defective CaTiO3 in the perovskite structure with 1 O vacancy and 2 Ti-site Ga per 8 f.u., lowest arrangement found, stress-free, space group Pm, pseudocubic axes a ≤ b ≤ c
functional: r2SCAN+rVV10
remark: not checked against measurements; the cell is polar, so this may be a frozen ferroelectric's response; includes local shifts around the defects
ionic polarization calculated from formal charges: 3.3 μC cm⁻²